Computed values

rhombohedral Ba2BiTaO6; r²SCAN; mass density 8.00 g cm⁻³; signed distance to the hull of all other phases (positive above) 10 meV atom⁻¹; cohesive energy E_c 5.91 eV/atom